DFT results

With HSE06 hybrid DFT, we obtain for a Ca dopant on a Zn site (Ca_Zn) in rock-salt ZnO (6.25% Ca substitution) a lattice parameter a of 4.308 Å, an average distance from the dopant site to its 6 nearest neighbors of 2.257 Å and a per-atom volume change ΔV/V0 of 2.362 %. Calculations on a neutral Te vacancy (7-fold site) in K3SiTe3 (space group C2/m) (28-atom cell, from the pure elements) with r2SCAN+D3(BJ) (remark: doubtful: it includes the strain energy of another functional's geometry) yield a formation energy E_f of 2.4 eV. With HISS, we obtain for a (10-11)-oriented intermetallic Ir2Cu3 surface (space group R-3m) (film thickness 6.9 Å) (remark: doubtful: it includes the strain energy of another functional's geometry) a specific surface energy of 2.3 J/m^2. Calculations on the (001) surface plane of hafnium iron germanide HfFe4Ge6 (space group I-42m) (film thickness 8.6 Å) with r2SCAN+rVV10 yield a work function Φ of 5.2 eV. With SevenNet-l3i5 (machine-learned potential), we obtain for intermetallic CoCuSnBi (space group P3m1) a Hill shear modulus of 19.23 GPa, a Young's modulus (Voigt–Reuss–Hill average) of 53.91 GPa, a single-crystal elastic constant C11 of 110.8 GPa, a single-crystal elastic constant C12 of 92.97 GPa, a single-crystal elastic constant C13 of 72.66 GPa and a single-crystal elastic constant C33 of 127.2 GPa. With r2SCAN meta-GGA, we obtain for the (11-20) surface of hcp Sn (space group P63/mmc) (10.1 Å film) (remark: doubtful) a D(E) averaged from about 0.2 eV below to about 0.2 eV above EF of 0.544 states/eV per atom. With DFT (PBEsol), we obtain for a (100)-oriented intermetallic Ta9Nb2 surface (space group C2/m) (film thickness 7.7 Å) a specific surface energy of 2.9 J/m^2. Calculations on a Mo dopant on a Mg site (Mo_Mg) in MgLa2GeO6 (space group R-3) (1 in every 4 substituted) with DFT (PBEsol) yield a total magnetization of the cell of 2 μ_B and a largest on-site spin moment of 1.118 μ_B. Calculations on a (0001)-oriented intermetallic Ca2Mg4Zn surface (space group R-3m) (film thickness 14.8 Å) with vdW-DF2 yield a work function Φ of 3.8 eV. With HSE12s, we obtain for Nb2VGe6 (space group C222) a cell volume per atom of 15 Å3/atom. Calculations on a Pt dopant on a Mn site (Pt_Mn) in orthorhombic MnAl6 (1 in every 6 substituted) with DFT (PBEsol) yield a substitution energy of -1.1 eV. Calculations on the (100) surface of Ru2CuAl6 (space group C2/m) (12.5 Å film) with r2SCAN meta-GGA yield a mean NN distance of 2.563 Å, a film thickness t from the outermost nuclear positions of 11.25 Å and a shortest interatomic distance of 2.485 Å.